According to HSE06 on r2SCAN+rVV10 geometries, the P21/c monoclinic phase of HfO2 with Ba dopants at 6.25% of cation sites and charge-neutralizing O vacancies at 3.12% of sites (clamped to the polar phase's (111) plane at -2% biaxial strain, in its own lowest orientation, one quasi-random Hf30Ba2O62 cell) (remark: not checked against measurements; the monoclinic phase is strongly distorted) has a HOMO energy relative to the polar Pca2_1 film, anion-aligned of -0.11 eV and a conduction-band offset relative to the polar Pca21 film (anion-aligned) of -0.08 eV.
At the HSE06 on r2SCAN+rVV10 geometries level, P42/nmc-phase ZrO2 whose cation sites are 12.5% Y and whose O sites are 3.12% vacant, the vacancies compensating the dopant (clamped to the polar phase's (001) plane at -2% biaxial strain, in its own lowest orientation, one quasi-random Zr28Y4O62 cell) (remark: not checked against measurements; a more distorted form of the stress-free polar phase is lower) shows a HOMO energy relative to the polar Pca2_1 film, anion-aligned of -0.09 eV and a conduction-band offset relative to the polar Pca21 film (anion-aligned) of 0.41 eV.
At the HSE06 on r2SCAN+rVV10 geometries level, the P21/c monoclinic phase of ZrO2 with Lu dopants at 6.25% of cation sites and charge-neutralizing O vacancies at 1.56% of sites (clamped to the polar phase's (001) plane at -2% biaxial strain, in its own lowest orientation, one quasi-random Zr30Lu2O63 cell) (remark: not checked against measurements) shows a HOMO energy relative to the polar Pca2_1 film, anion-aligned of -0.16 eV and a conduction-band offset relative to the polar Pca21 film (anion-aligned) of 0.10 eV.
According to HSE06 on r2SCAN+rVV10 geometries, polar orthorhombic (Pca21) ZrO2 with uncompensated vacancies on 1.56% of the O sites (clamped to the polar phase's (111) plane at +2% biaxial strain, in its own lowest orientation, Zr32O63 cell) (remark: not checked against measurements) has a HOMO energy relative to the polar Pca2_1 film, anion-aligned of 0.01 eV and a conduction-band offset relative to the polar Pca21 film (anion-aligned) of 0.00 eV.
According to HSE06 on r2SCAN+rVV10 geometries, the P21/c monoclinic phase of HfO2 with Sr dopants at 6.25% of cation sites and charge-neutralizing O vacancies at 3.12% of sites (clamped to the polar phase's (001) plane at 0% biaxial strain, in its own lowest orientation, one quasi-random Hf30Sr2O62 cell) (remark: not checked against measurements) has a HOMO energy relative to the polar Pca2_1 film, anion-aligned of 0.08 eV and a conduction-band offset relative to the polar Pca21 film (anion-aligned) of -0.09 eV.
According to HSE06 on r2SCAN+rVV10 geometries, P42/nmc-phase ZrO2 whose cation sites are 6.25% La and whose O sites are 1.56% vacant, the vacancies compensating the dopant (clamped to the polar phase's (001) plane at -1% biaxial strain, in its own lowest orientation, one quasi-random Zr30La2O63 cell) (remark: not checked against measurements) has a HOMO energy relative to the polar Pca2_1 film, anion-aligned of -0.05 eV and a conduction-band offset relative to the polar Pca21 film (anion-aligned) of 0.49 eV.
According to HSE06 on r2SCAN+rVV10 geometries, the P21/c monoclinic phase of Hf0.5Zr0.5O2 with Mg dopants at 6.25% of cation sites and charge-neutralizing O vacancies at 3.12% of sites (clamped to the polar phase's (111) plane at +2% biaxial strain, in its own lowest orientation, one quasi-random Hf15Zr15Mg2O62 cell) (remark: not checked against measurements) has a HOMO energy relative to the polar Pca2_1 film, anion-aligned of -0.12 eV and a conduction-band offset relative to the polar Pca21 film (anion-aligned) of -0.24 eV.
At the HSE06 on r2SCAN+rVV10 geometries level, polar orthorhombic (Pca21) Hf0.5Zr0.5O2 with Sr on 3.12% of the cation sites and compensating vacancies on 1.56% of the O sites (clamped to the polar phase's (001) plane at +2% biaxial strain, in its own lowest orientation, one quasi-random Zr16Hf15SrO63 cell) (remark: not checked against measurements) shows a HOMO energy relative to the polar Pca2_1 film, anion-aligned of -0.06 eV and a conduction-band offset relative to the polar Pca21 film (anion-aligned) of 0.09 eV.